Simulation summary

BEEF-vdW on rev-vdW-DF2 geometries gives an ordered monolayer of the amine C6H7N (R-NH2 → RNH2*, R = phenyl) on (0001) face of bare titanium (3.37 molecules per nm², 1 per cell) (remark: this kind of calculation missed its lab check; r2SCAN+rVV10's magnetism here may be an artefact; such changes were mostly too negative; a ring has leant over, and binds through its carbons; without spin, though the layer may be magnetic) a work function shift relative to the uncoated surface of -1.80 eV.
optB88-vdW//rev-vdW-DF2 predicts that H loss from adsorbed SiH3CH3 to give SiH2CH3* and H* on the Co/Si termination of CoSi(100) after preadsorption of 3.4 CO/nm² (1.17 nm² cell) (remark: the same calculation in rev-vdW-DF2 missed its lab check on clean surfaces' barriers) has an ETS − EIS, with the adsorbed reactant as initial state of 0.24 eV, an Ea of the reverse step, with the products adsorbed apart as the reference of 0.35 eV and a TS energy vs. gas-phase reactant of -1.09 eV.
DFT (r2SCAN) gives Mg-doped Ge (Fd-3m, 3.12 at.% substitutional Mg, 1.4×10²¹ cm⁻³) (periodic array of neutral dopants, at the undoped r2SCAN lattice, no spin-orbit coupling, conduction band edge taken at L) (remark: the same calculation in HSE06 missed its lab check) a Moss–Burstein shift from rigid-band doping of the pure host to the same hole concentration of 1.310 eV, a m_opt (pristine host, rigid-band model, equal hole density) of 0.359 m0 and an unscreened plasma frequency ħω_p (rigid-band model of the undoped host, same hole density) of 3.24 eV.
rev-vdW-DF2 predicts that the reaction 2 Ni(iPr-dad)2(g) + 3 Al(C2H5)3(g) → Ni2Al3(s) + 8 CH3CCH(g) + 9 C2H4(g) + 8 HCN(g) + 33/2 H2(g) (iPr-dad: 1,4-diisopropyl-1,4-diazabutadiene) (remark: this method missed its lab check, putting depositions too far uphill) has a reaction energy from total electronic energies of 37.70 eV, a reaction free energy ΔG(T = 200 °C, pi = 1 bar for each gas) of 6.84 eV, a reaction free energy ΔG(T = 300 °C, pi = 1 bar for each gas) of 1.50 eV and a reaction free energy ΔG(T = 400 °C, pi = 1 bar for each gas) of -3.84 eV.
r2SCAN+rVV10 gives hexafluoroacetylacetone (enol) adsorbed on Si(111), with one CH3 on each top Si atom (coverage 0.87 per nm², intact) a Bader charge on the adsorbate (net, positive for electron loss) of -0.04 e and a change in vacuum level on adsorption of 0.08 eV.
r2SCAN on r2SCAN+rVV10 geometries gives an O atom (bonded to C, and to 2 Hf of the surface; accepting an H bond from O) of intact adsorbed CO2 on monoclinic HfO2(001) hydroxylated to 7.6 bridged OH groups/nm² (coverage 0.95 per nm²) (remark: a bond of the surface opens) a Bader charge on O in the ground state of -1.24 e, an O Bader charge (core-hole state, incl. hole charge) of -0.74 e and an increase in the adsorbate's Bader electron population with the core hole (an overestimate of the charge transfer) of 0.39.
hybrid DFT (HSE06) predicts that Ga on Ge's site next to N on Ge's site in diamond-cubic Ge in Fd-3m (at the measured lattice, charge -1, spin 1/2, about C3v symmetry, nucleus: Ge with 4 Ge at 2.45 to 2.47 Å, 6.36 Å from the atom with the most spin, mean of 6 alike) (remark: the cell is far too small for this state; sensitive to the k-mesh; the isotropic part lacks core polarization) has a ⁷³Ge hyperfine principal value A1 (ordered by increasing magnitude) of -16.1 MHz, a ⁷³Ge hyperfine principal value A2 (ordered by magnitude) of -16.4 MHz and a germanium-73 hyperfine interaction along the principal axis of strongest coupling of -17.5 MHz.
r2SCAN ΔSCF on r2SCAN+rVV10 geometries predicts that a surface Al atom (bonded to 3 O, and to F of the adsorbate; 0.4 Å above the adsorbate-free surface's top heavy atom) beside intact adsorbed SiF2 on pristine α-Al2O3(0001) (coverage 0.73 per nm²) (remark: its lab check passed, but had no case like this; partly dissociated, with a bond stretched by over 18%; at best metastable, as a reacted form is lower) has an Al 2p3/2 core-level shift with respect to the substrate line of 0.72 eV, an initial-state term of ΔEB(Al 2p3/2) relative to the substrate line of 0.22 eV and a screening component of the substrate-referenced aluminum 2p3/2 binding-energy shift of 0.50 eV.